| Formula | Space group | Case | Method | Remark | Result |
|---|---|---|---|---|---|
| TaTiSiGe(100) | Pmmn | 5.4 Å thick | PBE | - | DOS within ~0.2 eV of EF 0.841 states/eV per atom |
| ZnCo2Fe(110) | P4/mmm | 6.1 Å thick | PBE | - | DOS within ~0.2 eV of EF 1.003 states/eV per atom; spin polarization P close to the Fermi level -67.58 %; max. atomic spin moment ms 2.779 μ_B |
| L12 Au3Ni | Pm-3m | (111) surface, 9.2 Å film | PBEsol | doubtful | DOS within ~0.2 eV of EF 0.771 states/eV per atom |
| Tl2Au(101) | I4/mcm | 11.4 Å thick | optB88-vdW | doubtful | DOS within ~0.2 eV of EF 0.367 states/eV per atom |
| NbTaP2(11-20) | P-6m2 | 9.9 Å thick | PBE | - | DOS within ~0.2 eV of EF 0.494 states/eV per atom |
| W2GeSi3 | P4mm | - | PBE | - | DOS within ~0.2 eV of EF 0.134 states/eV per atom; Hill shear modulus 173.6 GPa; VRH Young's modulus 406.7 GPa; C11 392.6 GPa; C12 116.9 GPa; C13 93.38 GPa |
| CeAl3 (cerium trialuminide) | - | (111)-oriented film, ~10 Å thick | r2SCAN | - | DOS within ~0.2 eV of EF 1.364 states/eV per atom |
| Zr3CN2(001) | Immm | 9.9 Å thick | LDA | - | DOS within ~0.2 eV of EF 0.411 states/eV per atom |
| Ni2Fe3(100) | C2/m | 11.6 Å thick | PBE | - | DOS within ~0.2 eV of EF 1.048 states/eV per atom; spin polarization P close to the Fermi level -67.85 %; max. atomic spin moment ms 2.705 μ_B |
| AlGaNAs | P3m1 | - | PBE | - | DOS within ~0.2 eV of EF 0.136 states/eV per atom; Fermi velocity averaged over the Fermi surface 3.876 10⁵ m/s |
| GaSe (gallium selenide) | P63/mmc | (10-10) facet, 13.3 Å thick | PBE | - | DOS within ~0.2 eV of EF 0.358 states/eV per atom |
| L10 CuAu(110) | - | 12.0 Å thick | LDA | - | DOS within ~0.2 eV of EF 0.356 states/eV per atom |